Computed values

- pristine (100) facet of TiN, one impact of a neutral 25 eV Ar atom, incident along the normal, aimed at a point 0.1 Å from the middle of the widest gap between the top atoms, trajectory axis 1.40 Å from a surface-top N and 1.58 Å from another surface-top N, slab temperature 0 K: PBEsol molecular dynamics (remark: not checked against measurements; one trajectory, not a mean) kinetic energy Ek of Ar after scattering from the surface 4.24 eV, fraction of incident energy retained by the reflected Ar 17.0 %
- monolayer WS2, one impact of a neutral 15 eV Ar atom, at normal incidence, lateral offsets 0.49 Å from S at the top and 1.42 Å from W 1.6 Å down from the top, surface at 0 K: r²SCAN molecular dynamics (remark: not checked against measurements; one trajectory, not a mean) kinetic energy Ek of Ar after scattering from the surface 5.87 eV, fraction of incident energy retained by the reflected Ar 39.2 %, off-normal exit angle of the reflected Ar projectile 23 degrees, scattering angle θ of reflected argon (from the direction of incidence) 157 degrees